Computed values

Ba2FeNbO6 [Fm-3m] by SCAN (remark: doubtful: it includes the strain energy of another functional's geometry) -> formation energy -2.93 eV per atom
LaRhIn [P-62m] by DFT-r2SCAN -> formation energy -0.81 eV per atom